Calculated properties

bare TiN(100), reaction ZrCp(NMe2)3 → Zr(C5H5)(NMe2)2* + NMe2* (ZrCp(NMe2)3 = (cyclopentadienyl)tris(dimethylamido)zirconium) at a full inhibitor layer of butanethiol (bound by BuSH → C4H9S* + ½ H2; 5.6 per nm²), less one molecule per cell,, 1.78 nm² cell by rev-vdW-DF2//r2SCAN+rVV10 (remark: not checked against measurements; from a constrained structure, not a true saddle; its electronic state is in doubt; the inhibitors move aside, over an unknown barrier; the reference layer relaxed to a lower form) => reaction barrier from the adsorbed state 5.73 eV
bare W(110) surface, (cyclopentadienyl)tris(dimethylamido)hafnium adsorbed on a full inhibitor layer of benzenethiol (bound by PhSH → C6H5S* + ½ H2; 2.0 per nm²), 1.48 nm² surface unit cell by optB88-vdW//r2SCAN+rVV10 (remark: not checked against measurements) => adsorption energy for molecular (undissociated) adsorption, negative if favourable -1.04 eV